## dangling bond on a Si atom back-bonded to three O atoms near the interface between nitrided SiO₂ and Si(001), depth in a-SiO₂ = 5.9 Å, relative to interface 1
DFT-HSE06 results
remark: one site in one model; this method missed its lab check
thermodynamic charge-state transition energy (+1/0) from the top of the silicon valence band: 0.18 eV